We ran r2SCAN ΔSCF on r2SCAN+rVV10 geometries on a Cl atom (bonded to Mo, and to La of the surface) of intact adsorbed MoO2Cl2 on bare hexagonal La2O3(0001) (coverage 0.83 per nm²) (remark: its lab check passed, but had no case like this; a little less sure, as it converged slowly) and found that its Cl 2p3/2 binding energy (referenced to the vacuum level of the adsorbate-free surface, calibrated to one measured line) is 203.21 eV. We ran ωB97M-V/SMD//B3LYP-D4 on the aqueous cleavage of the Si-As bond of SiF3-AsH2 (a cluster model of arsenic-doped silicon) by OH⁻ (3 further explicit waters, etchant at 1 mol/L, associative path) (remark: this method missed its lab check) and found that its ΔGRC relative to isolated reactants (T = 25 °C) is 35.5 kJ/mol, its Gibbs free energy of the first intermediate (adduct) relative to the separated reactants at 25 °C is -66.4 kJ/mol, its Gibbs energy of the Si–As cleavage transition state (TS2) at 25 °C measured from the reactants at infinite separation is -22.7 kJ/mol, its second-intermediate free energy referenced to the free reactants (bond broken, entering group bonded to the centre, 25 °C) is -33.8 kJ/mol, its Gibbs free energy of intermediate 3 (bond cleaved, new group on the central atom) relative to the separated reactants at 25 °C is -19.7 kJ/mol and its free energy of the product complex with respect to the isolated reactants at 25 °C is -147.1 kJ/mol. When a platinum substitutional on aluminum in α-aluminium oxide (N↑ − N↓ equivalent to 1 μB at q = -4 and 0 μB at q = -5) is calculated with HISS (remark: it has rearranged away from the named sites; one charge is never the lowest (negative U); the same atoms are lower as another defect; an unsure charge correction; one vibration describes it poorly; such values missed their lab check), the Huang-Rhys parameter for charge state -4, from the relaxed geometry of charge state -5 is 40, the effective phonon frequency ħΩ for charge state -4 in the -4/-5 configuration coordinate diagram is 43 meV, the Huang-Rhys parameter for charge state -5, from the relaxed geometry of charge state -4 is 47, the effective phonon frequency ħΩ for charge state -5 in the -4/-5 configuration coordinate diagram is 50 meV and the full width at half maximum of the emission band at 0 K for hole capture at charge -5 is 0.51 eV. When the silicon–vacancy complex (Si_Ga–V_P) in GaP (gallium(III) phosphide) (charge -1, spin 1/2, about C1 symmetry, nucleus: P with 4 Ga at 2.35 to 2.39 Å, 2.39 Å from the atom with the most spin) is calculated with DFT-HSE06 (remark: a lower, rearranged state exists; the isotropic part lacks core polarization), the smallest-magnitude principal value of the ³¹P hyperfine tensor is 111 MHz, the ³¹P A-tensor principal component of second-largest magnitude is 115 MHz and the largest-magnitude principal value of the ³¹P hyperfine tensor is 161 MHz. We ran transition-state theory with Eckart tunneling on PBE0-D3(BJ)//ωB97X-D3(BJ) on the gas-phase abstraction Sc(Me-amd)Cp2 + OH → Sc(CH3NC(CH2)NCH3)Cp2 + H2O (Me-amd: N,N'-dimethylacetamidinate) (remark: not checked against measurements) and found that its log10(k∞/cm³ molecule⁻¹ s⁻¹) at 100 °C is -12.1, its log10(k∞/cm³ molecule⁻¹ s⁻¹) at 200 °C is -12.5, its log10(k∞/cm³ molecule⁻¹ s⁻¹) at 300 °C is -12.6 and its log10(k∞/cm³ molecule⁻¹ s⁻¹) at 400 °C is -12.7. When C on O's site in HfZrO4 [Pc] (on the O site with 2 Hf + 2 Zr neighbours at a mean 2.19 Å, net spin 1 μB at charge +3 and 0 μB at charge +2) is calculated with DFT-HSE06 (remark: it has rearranged away from the named sites; such energies were too low in their lab check), the vertical optical emission energy, conduction band to defect, charge +3 before capture is 1.57 eV and the vertical excitation energy from the defect level to the CBM, initial charge state +2 is 3.83 eV. We ran transition-state theory on RPBE//r2SCAN+rVV10 on the reaction AsH3(g) → AsH2* + H* (dissociative adsorption; AsH2 goes to the Ga atom and H to the As atom) at two bonded surface atoms (bare Ga and bare As) on pristine GaAs(110) surface with −3.0% strain applied in the surface plane (1.27 nm² surface cell) (remark: r2SCAN+rVV10 missed its lab check on barriers) and found that its log rate (base 10, s⁻¹ per free site) with the gas at 1 Torr as the initial state, at 400 °C is -5.7, its log rate (base 10, s⁻¹ per free site) with the gas at 1 Torr as the initial state, at 550 °C is -4.1 and its log rate (base 10, s⁻¹ per free site) with the gas at 1 Torr as the initial state, at 700 °C is -3.0. When Ta_Ti-doped TiO2 anatase (I41/amd) at 6.25% Ti-site occupancy (1.8×10^21 cm^-3) (periodic dopants in charge state q = 0, undoped lattice parameters from r2SCAN, w/o SOC) is calculated with TASK on r2SCAN geometries (remark: the same calculation in HSE06 missed its lab check), the computed Δ(EC − EV) on doping for the host-like band edges is 0.172 eV. We ran RPBE//rev-vdW-DF2 on AlH3 adsorbed on the Al/Cu-terminated (101) surface of θ-CuAl2 (remark: the same calculation in rev-vdW-DF2 missed its lab check on binding energies) and found that its free energy of adsorption with harmonic vibrational contributions at 200 °C and 10 Pa is 0.04 eV, its free energy of adsorption with harmonic vibrational contributions at 300 °C and 10 Pa is 0.29 eV and its free energy of adsorption with harmonic vibrational contributions at 400 °C and 10 Pa is 0.53 eV. We ran r2SCAN+rVV10 on Bi adatom on bare WC(0001), W-terminated (remark: this method missed its lab check on metal adatoms) and found that its energy of adsorption from the free atom (negative for stable adsorption) is -4.183 eV. When CH2C(O)CHCHCHCH(a) → CH2C(O)CHCHCHC(a) + H(a) on the Pt(111) facet is calculated with RPBE//rev-vdW-DF2 (remark: not checked against measurements), the energy of reaction with all species adsorbed separately is 0.42 eV. When a 5-atom Nb cluster on bare TiN(111), ending in Ti (lowest form found, unreacted with the surface) is calculated with DFT-PBEsol (remark: the same calculation in r2SCAN+rVV10 missed its lab check; includes a change of the slab's own moment; the slab's magnetism may be an artefact), the island binding energy per atom with respect to well-separated adatoms (> 0 if bound) is 1.04 eV, the E_detach (one atom to an isolated adatom) is 1.16 eV, the E_f/atom, referenced to the bulk metal is 0.75 eV and the energy to split into supported clusters of 3 and 2 atoms is 1.06 eV.